* Ca2IrSn8 (P4/mmm), 119Sn Mössbauer spectrum: r2SCAN meta-GGA average isomer shift relative to CaSnO3 or SnO2 2.43 mm/s
* KAg3HfS4 (P-43m): r2SCAN+rVV10 electron effective mass 0.35 mₑ